Computed values

crystal, symmetry, case, theory, remark, result
InGaZnO4 in a low-density amorphous state at 5.53 g/cm³, -, "O atom (bonded to 2 Ga and 2 Zn at 1.88 to 2.23 Å), defect-free quenched configuration #2", r²SCAN, such values missed their lab check; a learned potential made the glass, ¹⁷O NMR quadrupolar coupling parameter C_Q 3.97 MHz; EFG tensor asymmetry 0.64
o-HfO2, Pca21, Ir-on-Hf substitution, r²SCAN, -, d_NN(Ir–O) at q = -3 2.01 Å; off-center displacement of Ir (charge state -3) 0.99 Å
amorphous Ta2O5 with 4.7 OH per nm², -, "reaction O-H* + Ta(NMe2)5 → O-Ta(NMe2)4* + HNMe2 (first ligand exchange), 1.27 nm² cell", rev-vdW-DF2//r²SCAN+rVV10, r2SCAN+rVV10 missed its lab check on barriers; no saddle was found; one patch of a glass that a learned potential made; the barrier from the intact adsorbed state is unknown, "overall activation energy, largest rise from any state to a later one, with desorption included 0.86 eV"
a-In–Ga–Zn–O with cation ratio In:Ga:Zn = 1:3:6, -, "mean spectrum of 8 random O atoms, quenched sample no. 2, free of defects, convolved with a 1 eV broadening function, energies calibrated on the observed peak of ZnO", r²SCAN with a full core hole, not checked against measurements; a learned potential made the glass, maximum cross section σ_max of the sole O K-edge absorption peak 1.04 Mb
nitrogen occupying one sulfur site in a single layer of 2H-MoS2 in vacuum with both in-plane lattice constants expanded by 2%, -, -, rev-vdW-DF2, not checked against measurements, formation energy in the neutral charge state with gas-phase N2 and α-S as references 1.94 eV
gas-phase reaction SiCl(CH3)3 + Si(NH2)3 → Si(CH3)3 + SiCl(NH2)3, -, "second reactant: a molecular model of a K centre, which is a threefold Si with an unpaired electron; surface modeled: silicon nitride", PW6B95-D3(BJ)//ωB97X-D3(BJ), not checked against measurements, H(TS) − H(separated reactants) at 298 K on the doublet (S = 1/2) surface 43.0 kJ/mol
"O-covered Mo(110) (0.50 ML, threefold sites, 2×1)", -, "Ti atom (bonded to 4 Cl, and to 2 O of the surface) of intact adsorbed TiCl4, surface concentration Γ = 0.89 nm⁻²", RPBE ΔSCF on r²SCAN+rVV10 geometries, "its lab check passed, but had no case like this; partly dissociated, with a bond stretched by over 18%; its calibration, in a metal, may not carry over; at best metastable, as a reacted form is lower; less sure for a transition metal in a compound", titanium 2p3/2 electron binding energy below the Fermi level after calibration against a single experimental peak 455.68 eV
gaseous Ru(C4H6)(CO)3⁻, -, "doublet, rearranged, anion of: (butadiene)tricarbonylruthenium", ωB97X-D3(BJ), -, net atomic charge of ruthenium in the Hirshfeld scheme 0.20 e; Hirshfeld spin population ρ_spin(Ru) 0.57